Calculated properties

Crystal  Space group  Case  Method  Electronic DOS in a window of about ±0.2 eV centered on the Fermi energy [states/eV per atom]  Voigt–Reuss–Hill shear modulus [GPa]  E<sub>Hill</sub> [GPa]  Poisson's ratio (Voigt–Reuss–Hill average)
ReV2S6  Cm  fixed Ta2ReS6 cell  rVV10  0.490  25.40  60.87  0.198